Simulation summary

- CaMg₂BiN [P4/mmm]: r²SCAN real dielectric function ε1(633 nm) 13, imaginary part of the dielectric constant at a wavelength of 633 nm 5.8
- RhPd2Ag [R-3m]: r²SCAN real dielectric function ε1(633 nm) -14, imaginary part of the dielectric constant at a wavelength of 633 nm 21